crystal	space group	system	functional	result
Rb2Na2Sn2Sb2BrCl	P-3m1	-	HSE06+D3	formation energy -0.99 eV/atom
Sc4SiTe3	P2/c	(121) slab	r2SCAN meta-GGA	work function 3.50 eV
epsilon1-Cu3Ge	Pmmn	-	r2SCAN, quasi-harmonic to first order	mean linear thermal expansion at 300 K by r2SCAN 19.1 10⁻⁶/K; mean Grüneisen parameter at 300 K by r2SCAN 2.49; thermal pressure coefficient at 300 K by r2SCAN 8.00 MPa/K
TiAuGa	R3m	-	r2SCAN meta-GGA	bulk modulus 130 GPa
HgGa2O4	Fd-3m	-	r2SCAN meta-GGA	density 8.17 g/cm³; energy above competing phases 48 meV/atom; cohesive energy 4.06 eV/atom
InGaSeS	P63mc	(11-20) slab	r2SCAN+rVV10	surface energy 0.84 J/m2
Cd2Sn2GeTe3Se2	R3m	gap: own, wavelength: 589, thickness: 500	r2SCAN with independent particles and r2SCANh's gap	spread of the onset of absorption between polarisations 0.00 eV; absorption coefficient at 589 nm 48.40 per μm; limiting solar efficiency of a film 500 nm thick 32.0 %; electronic permittivity by independent particles 15.86
CdGe4Si3O12	P63	-	HSE06 hybrid DFT	formation energy -2.01 eV/atom
InTaO3F2	Pmma	-	HSE06 hybrid DFT	formation energy -2.57 eV/atom
ruarsite (RuAsS)	P21/c	-	HSE06 hybrid DFT	lattice thermal conductivity in its best direction at 300 K by the Boltzmann equation in HSE06 48.44 W/(m K)
ZnHf2Zr3Ta2O16	P1	-	HSE06 hybrid DFT	bulk modulus in HSE06 209 GPa; shear modulus in HSE06 107 GPa; Young's modulus in HSE06 275 GPa
TeSe2	C2	(201) slab	r2SCAN+rVV10	surface energy 0.28 J/m2